Simulation summary

When HgV (Pm-3m, cubic) is calculated with RPA@PBEsol (remark: not the ground state; doubtful: it includes the strain energy of another functional's geometry), the relative total energy (P21/m phase taken as zero) is 130.6 meV/atom.

We ran PET-OMAD-S+D3(BJ) (machine-learned potential) on AlSBr (R3m, rhombohedral) and found that its relative total energy (P21/m phase taken as zero) is -2.04 meV/atom.

We ran vdW-DF2 on La2NiCu (Amm2) (remark: doubtful: it includes the strain energy of another functional's geometry) and found that its relative total energy (P21/m phase taken as zero) is 3.43 meV/atom.

When VAu (R-3m) is calculated with PBEsol+SOC (remark: doubtful: it includes the strain energy of another functional's geometry), the relative total energy (P21/m phase taken as zero) is 169.2 meV/atom.

When Bi2Ba (Cmcm, orthorhombic) is calculated with MACE-MPA-0 (machine-learned potential), the relative total energy (P21/m phase taken as zero) is 16.83 meV/atom.

When bcc Pu is calculated with vdW-DF-cx (remark: not the ground state; doubtful: it includes the strain energy of another functional's geometry), the relative total energy (P21/m phase taken as zero) is 835.9 meV/atom.

We ran HSE06 hybrid DFT on AgScSrTe3 (C2/m, monoclinic) (remark: doubtful: it includes the strain energy of another functional's geometry) and found that its relative total energy (P21/m phase taken as zero) is 44.38 meV/atom.

When KHCl2 (I4/mcm, tetragonal) is calculated with RPA@r2SCAN, the relative total energy (P21/m phase taken as zero) is -10.84 meV/atom.

When AgAu (Pm-3m, cubic) is calculated with HSE06 hybrid DFT (remark: doubtful: it includes the strain energy of another functional's geometry), the relative total energy (P21/m phase taken as zero) is 39.59 meV/atom.

When AuYSrS3 (C2/m, monoclinic) is calculated with WC (remark: doubtful: it includes the strain energy of another functional's geometry), the relative total energy (P21/m phase taken as zero) is 25.75 meV/atom.

We ran PET-OMat-S (machine-learned potential) on AgCoLa2 (P2/m, monoclinic) and found that its relative total energy (P21/m phase taken as zero) is 50.91 meV/atom.